With LDA, we obtain for perovskite (SrTiO3)_4 containing 1 substitutional Ba at Sr positions ((111) film at +2% biaxial strain, space group Pm, pseudocubic axes a ≤ b ≤ c) (remark: not checked against measurements; for one orientation of the dopants; its symmetry isn't settled; omits the quantum motion that keeps real SrTiO3 non-polar; includes local shifts around the defects) a mean polar displacement of Ti along a of 0.089 Å, a mean polar displacement of Ti along b of 0.072 Å and a mean polar displacement of Ti along c of 0.072 Å. With r²SCAN+rVV10, we obtain for a periodic (100) heterostructure of rutile-structured TiO2 and SnO2 (stress-free P2 phase, 3/1 cation-plane repeat, a, b, c directions of ideal rutile) (remark: not checked against measurements; functionals disagree on whether it's polar; undoped rutile TiO2 comes out much too soft) a mean polar displacement of Ti along a of 0.000 Å, a mean polar displacement of Ti along b of 0.000 Å and a mean polar displacement of Ti along c of 0.049 Å.